Compound	Symmetry	Case	Method	Remark	Result
Sb	Pm-3m	at 6 GPa	PBE+D3(BJ)	doubtful	DOS within ~0.2 eV of EF 0.434 states/eV per atom
HfN	F4̄3m	external pressure of 5 GPa	r²SCAN	-	DOS within ~0.2 eV of EF 0.286 states/eV per atom
TaNbW₂	Pmmm	-	WC	-	DOS within ~0.2 eV of EF 0.722 states/eV per atom; average Fermi velocity 6.390 10⁵ m/s
AgCu5Sn2	Pm	-	RPBE	-	DOS within ~0.2 eV of EF 0.258 states/eV per atom